DFT results

crystal & space group & case & functional & remark & result \\
\hline
the aqueous conversion of [Co(C2H5O7P2)(H2O)4]⁻ (octahedral, quartet, ligand bound by 2 phosphoryl O, protonated at alcohol O and phosphoryl O) to [Co(C2H5O7P2)(H2O)3]⁻ (octahedral, quartet, ligand bound by 3 phosphoryl O, protonated at alcohol O and phosphoryl O) & - & balanced by liquid water; ligand, in any protonation state: 1-hydroxyethane-1,1-diphosphonate & LC-ωPBE-D3(BJ)/SMD//B3LYP-D4 with no outer waters & not checked against measurements & standard Gibbs energy change at 25 °C 2.1 kJ/mol \\
gas-phase ligand-exchange reaction PtCl2(CO)2 + BH3 → PtHCl(CO)2 + BH2Cl & - & - & ωB97X-D3(BJ) & - & activation entropy at 298 K and 1 bar (from separated reactants, singlet path) -147.8 J/(mol K); zero-point contribution to the activation enthalpy (from separated reactants, singlet path) 11.3 kJ/mol \\
single V atom on freestanding pristine monolayer 1H-MoS2 & - & at the top of the penetration barrier & r2SCAN+rVV10 & - & distance from the sheet's mid-plane 0.60 Å; Bader charge of V 1.19 e; Hirshfeld moment of V 0.25 μB; net spin moment 1 μB; shortest V-S distance 2.19 Å; shortest V-Mo distance 2.27 Å \\
gas-phase reaction ZrMe4 + HF → ZrMe3F + CH4 & - & - & CCSD(T)//PBE0-D3(BJ) & not checked against measurements & reaction enthalpy at 298 K -233.5 kJ/mol \\
gaseous ReS2 & - & name: rhenium disulfide & binary-encounter-Bethe (BEB) theory on Hartree-Fock orbitals with an ωB97M-V threshold & not checked against measurements; Hartree-Fock's electronic state may differ from DFT's & electron-impact ionization rate coefficient (Maxwellian electrons, kT = 2 eV) 5e-16 m³/s; electron-impact ionization rate coefficient (Maxwellian electrons, kT = 3 eV) 3.6e-15 m³/s; electron-impact ionization rate coefficient (Maxwellian electrons, kT = 5 eV) 2.1e-14 m³/s; electron-impact ionization rate coefficient (Maxwellian electrons, kT = 10 eV) 9.6e-14 m³/s \\
Au & Fm-3m & free-standing 0.71 nm thick (111) film, 3 atomic layers & r2SCAN & - & relaxed interlayer spacing (layers 1 and 2 from the top) 2.399 Å; relaxed interlayer spacing (layers 2 and 3 from the top) 2.399 Å \\
surface reaction CH3O* → CH3* + O* on the Al-terminated γ-TiAl(110) surface & - & - & rev-vdW-DF2 & this method missed its lab check; the program warned about an electronic state & activation barrier from the adsorbed reactant 1.09 eV \\
zinc-blende GaAs & F-43m & Cr on Ga's site, in the growth that favours it most, with chemical potentials relative to the elements of -0.75 eV for Cr and -0.86 eV for Ga & r2SCAN with HSE06 band edges & not checked against measurements & formation energy with Fermi level at valence band top (charge +1) 1.14 eV; formation energy with Fermi level at valence band top (charge 0) 1.42 eV; formation energy with Fermi level at valence band top (charge -1) 2.23 eV; formation energy with Fermi level at valence band top (charge -2) 3.90 eV; formation energy with Fermi level in mid gap 1.42 eV \\
cleavage of the Ge–O bond by HF in water for the Ge(OH)2F-OGe(OH)3 cluster model of GeO2 & - & with 3 extra explicit water molecules and 1 M etchant, via an associative route & LC-ωPBE-D3(BJ)/SMD//B3LYP-D4 & this method missed its lab check & Gibbs energy of the fourth intermediate relative to the separated reactants (adduct, 25 °C) 22.4 kJ/mol; Gibbs energy of the fifth intermediate relative to the separated reactants (adduct, 25 °C) 22.0 kJ/mol; Gibbs energy of the sixth transition state relative to the separated reactants (Ge-O breaks, 25 °C) 24.7 kJ/mol; Gibbs energy of the product complex relative to the separated reactants (25 °C) 5.0 kJ/mol \\
Ta5P3 & Pnma & - & optB88-vdW//rev-vdW-DF2 & not checked against measurements & formation energy (from solid Ta and black phosphorus) -0.72 eV per atom \\
α-cristobalite SiO2(101) with 4.9 Q³ silanols/nm² & - & C atom (in C4H8O; bonded to 2 H and 2 C; one of 2 alike) of reacted butanal (turned into C4H9O2 (with OH from the slab, on Si)), adsorption density 0.61 nm⁻² & r2SCAN+rVV10 & other products may be lower & bond length C-H 1.09 Å; bond length C-C 1.52 Å; height above the adsorbate-free surface's top heavy atom 1.7 Å \\
pristine Ru(0001) & - & reaction [CH3O3S]* + HfCp(NMe2)3 → NMe2* + [CH3O3S]Hf(C5H5)(NMe2)2* (HfCp(NMe2)3 = (cyclopentadienyl)tris(dimethylamido)hafnium) at a full inhibitor layer of methanesulfonic acid (bound by MeSO3H → CH3SO3* + ½ H2; 5.7 per nm²), less one molecule per cell,, 1.57 nm² supercell & rev-vdW-DF2//r2SCAN+rVV10 & not checked against measurements; from a constrained structure, not a true saddle & transition-state energy (relative to the separated reactants) 2.61 eV; activation barrier (from the adsorbed state) 3.18 eV \\
amorphous In-Ga-Zn-O (In:Ga:Zn = 1:4:1) & - & Ga atom (bonded to 5 O; to 4 O without the defect; 3.49 Å from the defect) at an O vacancy (charge +2; the missing O was bonded to 3 Ga; nearest metals Ga at 1.8 Å, Ga at 2.1 Å, Ga at 2.3 Å, In at 2.8 Å and Ga at 3.3 Å) & r2SCAN & such values missed their lab check; a learned potential made the glass; includes a lasting rearrangement of the glass & quadrupole coupling C_Q of ⁷¹Ga 15.1 MHz; field-gradient asymmetry η 0.84 \\
intermediate in the aqueous cleavage of the Si-O bond of Si(OH)3-OH by HF2⁻ & - & 1 further explicit water, etchant at 1 mol/L, associative path; at this point: adduct & ωB97M-V/SMD//B3LYP-D4 & - & Si-O Wiberg bond order (bond to the leaving group) 0.49; intrinsic atomic orbital charge on the central Si 1.92 e; intrinsic atomic orbital charge on the leaving O -0.82 e; Si-F Wiberg bond order (new bond) 0.48 \\
amorphous SiCN:H dielectric whose H atomic fraction is 39% (represented by Si36N22C28H54) & - & reaction Si-C + HBr → Si-Br + H-C of one molecule with one Si-C bond, one typical bond, r = 1.87 Å, θ(Si–C–X) = 105°/113°/117°, nearest neighbors of attacked Si: 1 N and 3 C, of leaving C: 2 H and 2 Si & r2SCAN+rVV10 & the glass is a bond-switching model; other bonds change too; the highest of 2 saddles & zero-point correction to the transition-state energy (relative to the free gas and the empty glass) 0.11 eV \\
a free-standing (111) film of 5 cation layers cut from polar orthorhombic (Pca21) ZrO2 & - & polar axis c, with 1 × (F⁻ added on the positive face and H⁺ added on the negative face) per 46 Å² cell & PBEsol on r2SCAN+rVV10 geometries & not checked against measurements & surface energy (mean of both faces, relative to the crystal and free HF at 0 K) 0.85 J/m²; energy relative to the bulk monoclinic (P21/c) phase and free HF at 0 K 295.3 meV per cation; energy of the crystal that it was cut from relative to the bulk monoclinic (P21/c) phase 52.3 meV per cation; energy change from the bare film (per pair of charges put on the faces, taking up HF, negative if favorable) -2.515 eV \\
Ir(111) with adsorbed SiCl(CH3)3 & - & - & r2SCAN+rVV10//rev-vdW-DF2 & the same calculation in rev-vdW-DF2 missed its lab check on binding energies & harmonic free energy of adsorption at 10 Pa (200 °C) 0.36 eV; harmonic free energy of adsorption at 10 Pa (300 °C) 0.60 eV; harmonic free energy of adsorption at 10 Pa (400 °C) 0.83 eV \\
GaMo2C MAX phase & - & after r2SCAN structural relaxation & r2SCAN + Boltzmann transport with a constant relaxation time & this method missed its lab check on Hall coefficients for a constant mean free path; the mean Hall coefficient's sign depends on the scattering that is assumed; so anisotropic that a polycrystal's value can lie far from the mean & ordinary weak-field Hall coefficient at 295 K (negative if electron-like) (field along a) -0.510 ×10⁻¹⁰ m³/C; ordinary weak-field Hall coefficient at 295 K (negative if electron-like) (field along c) 0.605 ×10⁻¹⁰ m³/C; ordinary weak-field Hall coefficient at 295 K (negative if electron-like) (averaged over directions) -0.139 ×10⁻¹⁰ m³/C \\
indium zinc oxide (amorphous, 1 In per 1 Zn) & - & In atom (with a share of the trapped electrons; neighbours O at 2.10, 2.20, 2.27 and 2.43 Å; nearest metal Zn at 2.65 Å; 2.84 Å from the defect) at interstitial H (charge -1; as a hydroxyl; nearest metals Zn at 2.3 Å, In at 2.5 Å, In at 2.6 Å, In at 2.8 Å and In at 2.8 Å) & LAK ΔSCF on r2SCAN geometries & not checked against measurements; a learned potential made the glass; metals trap two of the electrons, and in HSE06 such forms are almost never as stable as charge +1; includes a lasting rearrangement of the glass; without the cell's charged background, about 0.2 eV higher per unit of positive charge & core-level In 3d binding-energy shift (relative to its element's mean in the defect-free film) -0.25 eV \\
the gas-phase ligand exchange MoCl4 + BH3 → MoHCl3 + BH2Cl & - & - & PW6B95-D3(BJ)//ωB97X-D3(BJ) & not checked against measurements & reaction enthalpy at 298 K 8.1 kJ/mol \\
amorphous InGaZnO4 with a low mass density of 5.53 g cm⁻³ & - & Zn atom (neighbours O at 1.94, 2.00 and 2.03 Å; nearest metal Zn at 2.74 Å; 2.17 Å from the defect) at an O vacancy holding one H (charge 0; as H on metal; the missing O was bonded to 3 In and 1 Zn; nearest metals In at 1.8 Å, Zn at 2.2 Å, In at 2.5 Å, In at 2.7 Å and In at 2.8 Å) & LAK on r2SCAN geometries & not checked against measurements; a learned potential made the glass; it may ionize in a larger cell; the isotropic part lacks core polarization; this form is never the stable one in HSE06 & isotropic ⁶⁷Zn hyperfine coupling 248 MHz; principal ⁶⁷Zn hyperfine value (smallest in size) 235 MHz; principal ⁶⁷Zn hyperfine value (middle in size) 239 MHz; principal ⁶⁷Zn hyperfine value (largest in size) 270 MHz \\
aqueous reaction Si(OH)F2-OH + H3PO4 (Si-O bond cleavage) & - & with 3 extra explicit water molecules and 1 M etchant, via an associative route & r2SCAN-D4/SMD//B3LYP-D4 & this method missed its lab check; in ωB97M-V/SMD it lies below a neighboring minimum, so is no barrier from that side & Gibbs energy of the second transition state relative to the separated reactants (H transfer, 25 °C) 11.8 kJ/mol \\
the gas-phase ligand exchange SiHCl3 + Al(CH3)3 → SiCl3CH3 + AlH(CH3)2 & - & - & CCSD(T)//ωB97X-D3(BJ) & not checked against measurements & activation enthalpy at 298 K (from separated reactants, singlet path) 82.9 kJ/mol \\
an O vacancy in a stack of amorphous Ta2O5 between TiN(001) electrodes & - & 3.9 Å from the electrode's outer plane at interface 1, in the amorphous Ta2O5, at a site bonded to 2 Ta, 8.6×10¹³ per cm² & r2SCAN & one site in one model; the oxide holds a little charge at the Fermi level; only its sign was checked against measurements & shift of the electron barrier (positive if the effective work function rises) 0.00 eV \\